1. clean GaN(10-10), with one Sc atom in the nearest like top site that isn't bonded to the site, reaction NH3(g) → NH2* + H* (dissociative adsorption; NH2 goes to the Ga atom and H to the N atom) at two bonded surface atoms (bare Ga and bare N), 1.32 nm² cell: r²SCAN+rVV10 N-Ga distance at the transition state (a bond that the reaction forms) 2.01 Å, H-N distance at the transition state (a bond that the reaction forms) 1.42 Å, N-H distance at the transition state (a bond that the reaction breaks) 1.25 Å, lower bound on the transition state's imaginary frequency 1319 cm-1
2. clean GaN(10-10), Cl atom (in ClH2Si; bonded to Si, and to Ga of the surface) of reacted SiH2Cl2 (split into ClH2Si (on Ga and N) and Cl (on Ga)), surface concentration Γ = 1.01 nm⁻²: PBEsol ΔSCF on r²SCAN+rVV10 geometries (remark: its lab check passed, but had no case like this; other products may be lower) core-level Cl 2p3/2 binding energy (from the vacuum level of the adsorbate-free surface, calibrated to one measured line) 205.10 eV
3. clean Ru(0001), F atom (in F3W; bonded to W) of the adsorbed product of the step WF4* → WF3* + F* (earlier: WF6 dissociates at its bond to F, then the fragment gives F to the face), surface concentration Γ = 0.99 nm⁻²: RPBE ΔSCF on r²SCAN+rVV10 geometries (remark: its lab check passed, but had no case like this; the product may have lower forms) core-level F 1s binding energy (from the Fermi level, calibrated to one measured line) 683.61 eV
4. gaseous Co(NH2)⁺, quartet, cation of: amidocobalt: r²SCAN-D4//ωB97X-D3(BJ) (remark: the doublet is spin-contaminated, so the true gap may differ much) electronic energy of the doublet relative to the quartet 0.48 eV
5. the transition state of the gas-phase reaction SiCl(CH3)3 + Si(OH)2(OSiH3)2 → Si(CH3)3(OSi(OH)(OSiH3)2) + HCl, singlet path; second reactant: a molecular model of a geminal silanol; surface modeled: silica: ωB97X-D3(BJ) Si-Cl distance (breaking bond) 2.51 Å, Si-Cl Mayer bond order (breaking bond) 0.57, H-O distance (breaking bond) 0.98 Å, H-O Mayer bond order (breaking bond) 0.84, Si-O distance (forming bond) 2.00 Å, Si-O Mayer bond order (forming bond) 0.55
6. O_i in a-InGaZnO$_4$, at a site where it rests at charge 0 as a peroxide ion, with O bonded to Ga at 1.98 Å, Zn at 2.23 Å, In at 2.25 Å, and O bonded to Ga at 1.97 Å, Zn at 2.43 Å, Fermi level at the conduction band minimum, against ½O2: HSE06 (relaxed in HSE06) (remark: a learned potential made the glass; not checked against measurements, and a related check on crystals missed; one site in one model) formation energy (charge 0) 1.22 eV, formation energy (charge -1) -0.10 eV, formation energy (charge -2) -1.54 eV
7. interstitial H near the interface of SiO$_2$ on the polar faces of 4H-SiC, 1.6 Å into the amorphous SiO2 from interface 1, the Si face, (0001), of 4H-SiC against SiO2, bonded to 1 O at charge +1, bonded to 1 Si at charge -1, Fermi level at the VBM of 4H-SiC, against H2 molecules: HSE06 (remark: one site in one model; the H stays a proton, with its electrons on the stack's own atoms; not checked against measurements) formation energy (charge 0) 2.28 eV
8. dissociative electron attachment to gas-phase InH$_3$(AsH$_3$) yielding InH$_2$(AsH$_3$)⁻ + H: B2GP-PLYP-D3(BJ)//ωB97X-D3(BJ) (remark: not checked against measurements) thermochemical threshold energy at 0 K 1.75 eV
9. short-circuited Mo(110)/wurtzite Al$_{0.75}$Sc$_{0.25}$N(0001)/Mo(110) capacitor, 8 cation planes thick, ordered alloy with zigzag chains of the rarer cation, bcc Mo strained to fit the film, abrupt single-domain model, planes counted from the interface that the polarization points away from: r²SCAN+rVV10 (remark: not checked against measurements; the electrode is strained by up to 6.3%) density of states at the Fermi level in cation plane 7 0.0086 per eV per cation, density of states at the Fermi level in cation plane 8 0.048 per eV per cation
10. a-Ta$_2$O$_5$ (4.7 OH/nm²), reaction C2H3O2* + H2O → AcOH + OH* at a full inhibitor layer of acetic acid (bound by AcOH + OH* → C2H3O2* + H2O; 3.9 per nm²), supercell area 1.27 nm², p$_{gas}$ = 10 Pa: transition-state theory on rev-vdW-DF2//r²SCAN+rVV10 (remark: r2SCAN+rVV10 missed its lab check on layers' densities and losses; one patch of a glass that a learned potential made; the reference surface relaxed to a lower form; the slab has a lower form) Arrhenius activation energy of desorption of the gaseous product (250 °C) 1.29 eV, log10 of the rate constant of desorption of the gaseous product in s⁻¹ (250 °C) 5.5, log10 of the reaction probability per collision (250 °C) -4.2
11. (0001) surface of β-Si$_3$N$_4$ bearing 6.0 NH$_2$ and 6.0 NH per square nanometer, band of the bend of NH bonded to two Si (the 2nd highest in wavenumber of 3 such; one mode per cell) at the reacting site after the step N-H* + SiMe3Cl → N-SiMe2Cl* + CH4, lateral cell size 1.5 nm²: PBEsol (remark: such values missed their lab check in r2SCAN+rVV10; the product may have lower forms) harmonic wavenumber 1190 cm-1
12. clean W(110), reaction MoCl5 → MoCl4* + Cl* at a full inhibitor layer of p-toluidine (bound by toluidine → C7H8N* + ½ H2; 2.0 per nm²), supercell area 1.48 nm², p$_{gas}$ = 10 Pa: transition-state theory on rev-vdW-DF2//r²SCAN+rVV10 (remark: not checked against measurements; each molecule is taken to wait as the bound ion; the adsorbed precursor is ionized, so this holds only at about one per cell; the inhibitors move aside, over an unknown barrier; with estimated vibrations) Arrhenius activation energy of the reaction from the adsorbed state (400 °C) 2.84 eV, log10 of the rate constant of the reaction from the adsorbed state in s⁻¹ (400 °C) -9.9, log10 of the forward rate per site in s⁻¹, ignoring the reverse reaction (400 °C) -9.9
13. gaseous AsH2(OSiMe3)⁻, doublet, anion of: (trimethylsiloxy)arsine: ωB97X-D3(BJ) Hirshfeld charge on the As atom -0.15 e, Hirshfeld charge on each lone H on the central As -0.05 e, Hirshfeld charge on the trimethylsiloxo ligand -0.74 e, Hirshfeld spin population on the As atom 0.74, Hirshfeld spin population on each lone H on the central As 0.02, Hirshfeld spin population on the trimethylsiloxo ligand 0.22
14. a-In–Ga–Zn–O with cation ratio In:Ga:Zn = 2:1:2, In atom (bonded to 6 O; 3.59 Å from the defect) at an O vacancy holding two H (charge 0; as two H on metals; the missing O was bonded to 3 In and 1 Ga; nearest metals Ga at 1.9 Å, In at 2.3 Å, In at 2.6 Å, In at 2.6 Å and Ga at 3.3 Å): r2SCAN (remark: such values missed their lab check, which had only other elements; a learned potential made the glass; the sign means little, as η is near 1) quadrupole coupling C_Q of ¹¹⁵In 118 MHz, field-gradient asymmetry η 1
15. gaseous Co(CO)4, p = 10 Pa, p(N$_2$) = 100 Pa: ωB97M-V//PBE0-D3(BJ) (remark: not checked against measurements; unsure, as CCSD(T) disagrees) log10 of the equilibrium fraction of formula units that are monomers (100 °C) 0.0, log10 of the equilibrium fraction of formula units that are monomers (200 °C) 0.0, log10 of the equilibrium fraction of formula units that are monomers (300 °C) 0.0, log10 of the equilibrium fraction of formula units that are monomers (400 °C) 0.0
16. free-standing ZrO$_2$ slab (parent phase: non-polar orthorhombic Pbcn, orientation: (110), cation layers: 4), indexed with a = 5.0 Å, b = 5.6 Å, c = 5.2 Å, coverage of 2 H$_2$O per 39 Å² on each surface: r²SCAN+rVV10 (remark: not checked against measurements; the Pbcn crystal isn't quite a minimum; it may have no barrier to the lower form; only metastable) surface stress along the cell's 5.18 Å edge (positive if tensile) 3.08 N/m, surface stress perpendicular to the cell's 5.18 Å edge (positive if tensile) 4.34 N/m, magnitude of the shear surface stress along the cell's 5.18 Å edge 0.93 N/m
17. the gas-phase reaction Si(NMe2)3(Me-amd) → Si(NMe2)3 + Me-amd, Me-amd: N,N'-dimethylacetamidinato: ωB97M(2)//PBE0-D3(BJ) (remark: not checked against measurements) bond dissociation enthalpy at 298 K 422.0 kJ/mol
18. gas-phase dissociation Hf(NH2)2(NMe2)2 → Hf(NH2)2(NMe2) + NMe2: B2GP-PLYP-D3(BJ)//ωB97X-D3(BJ) (remark: not checked against measurements) bond dissociation energy at 0 K 4.14 eV
19. the reaction Al(N(CH3)2)2(Cp)* → Al(N(CH3)2)(Cp)* + N(CH3)2* on Al/Rh-terminated RhAl(110): r²SCAN+rVV10//rev-vdW-DF2 (remark: the same calculation in rev-vdW-DF2 missed its lab check) activation barrier from the adsorbed reactant 1.11 eV, energy of the transition state relative to the gas-phase reactant -2.25 eV
20. aqueous-phase reaction SiH$_2$(OH)-Si(SiH$_3$)(GeH$_3$)$_2$ + HF$_2$⁻ (Si–Si cleavage, SiGe cluster model), 3 additional explicit water molecules, 1 M etchant, associative mechanism: B3LYP-D4/C-PCM (remark: this method missed its lab check) Gibbs energy rise at 25 °C (between the two points that set ωB97M-V's barrier) 54.9 kJ/mol
21. trigonal Al$_3$Cu$_2$ (space group No. 164), after r2SCAN structural relaxation: HSE06 mean Fermi velocity 12.3 ×10⁵ m/s
22. CHC(O)CF(O)O* → CHCO* + OCFO* on Cu(111): rev-vdW-DF2 (remark: not checked against measurements) reaction energy (each species adsorbed separately) -1.49 eV
23. gas-phase dissociative ionization e⁻ + SiMe2(NMe2) → SiMe2⁺ + NMe2 + 2 e⁻: B2GP-PLYP-D3(BJ)//ωB97X-D3(BJ) (remark: not checked against measurements) thermochemical threshold energy at 0 K 10.60 eV
24. porous organosilicate glass (SiCOH) with two methyl groups to three Si (modelled as Si27C18O45H54), reaction Si-O + NH3 → Si-NH2 + H-O of one molecule with one Si-O bond, at one 1.63 Å bond picked for a low product, with the attacked Si bonded to 3 O and 1 C, and the leaving O to 2 Si at an angle of 138° to the bond, in the product: r²SCAN+rVV10 (remark: the glass is a bond-switching model) distance from the attacked Si to the leaving O 3.66 Å, distance from the attacked Si to the molecule's N 1.74 Å, distance from the molecule's N to the transferred H 1.80 Å, distance from the leaving O to the transferred H 0.99 Å
25. gaseous MgCl(OH), name: chloro(hydroxo)magnesium: ωB97X-D3(BJ) Mg-Cl distance 2.176 Å, Mg-O distance 1.753 Å, Cl-Mg-O angle 180 degrees
26. gas-phase dissociative electron attachment e⁻ + NHiPr → NiPr⁻ + H, parent molecule: isopropylaminyl radical: PBE0-D3(BJ)//ωB97X-D3(BJ) (remark: not checked against measurements) thermochemical threshold energy at 0 K 3.33 eV
27. initially bare cubic TaN(100), after adsorbing 7.8 Cl per nm², 0.77 nm² cell: r²SCAN+rVV10 (remark: r2SCAN+rVV10's magnetism here may be an artefact; the starting surface has a lower form) number of broken back bonds in the cell 0.0
28. gaseous WMe, name: methyltungsten: binary-encounter-Bethe (BEB) theory on Hartree-Fock orbitals with an ωB97M-V threshold (remark: not checked against measurements; Hartree-Fock's electronic state may differ from DFT's) electron-impact ionization rate coefficient (Maxwellian electrons, kT = 2 eV) 9.3e-16 m³/s, electron-impact ionization rate coefficient (Maxwellian electrons, kT = 3 eV) 5.1e-15 m³/s, electron-impact ionization rate coefficient (Maxwellian electrons, kT = 5 eV) 2.4e-14 m³/s, electron-impact ionization rate coefficient (Maxwellian electrons, kT = 10 eV) 9.3e-14 m³/s
29. antipolar Pbca-ZrO$_2$ with 3.12% of the host cations replaced by magnesium and 1.56% of the oxygen sites left vacant to compensate, coherent with the (001) plane of the polar phase at 0% biaxial strain, in its own most stable orientation, one SQS supercell (Zr$_{31}$MgO$_{63}$): r²SCAN+rVV10 (remark: not checked against measurements) energy relative to the polar Pca21 film -9.3 meV per formula unit
30. a-SiO$_2$ (4.1 OH/nm²), reaction Mo(CO)6 → Mo(CO)5* + CO at a full inhibitor layer of butylphosphonic acid (bound by BuPO3H2 + OH* → PC4H10O3* + H2O; 3.4 per nm²), lateral cell area: 1.45 nm²: optB88-vdW//r²SCAN+rVV10 (remark: not checked against measurements; one patch of a glass that a learned potential made; the slab has a lower form) reaction energy (from the separated reactants to the adsorbed products) 1.41 eV, reaction energy (from the separated reactants to the separated products) 1.67 eV
31. short-circuited TiN(001)/PbTiO$_3$(001)/TiN(001) heterostructure with PbTiO$_3$ in the tetragonal P4mm phase, 16 cation planes thick, ending in TiO2 below and PbO above, rock-salt TiN strained to fit the film, abrupt single-domain model: r²SCAN+rVV10 (remark: not checked against measurements; the electrode is strained by up to 8.1%) energy difference between the polarities (polarized up minus down) 1.88 J/m²
32. SiFCH$_3$(ads) → CH$_3$(ads) + SiF(ads) on C49-TiSi$_2$(021) (Si termination, a < c < b): optB88-vdW//rev-vdW-DF2 (remark: not checked against measurements) reaction energy (each species adsorbed separately) -0.30 eV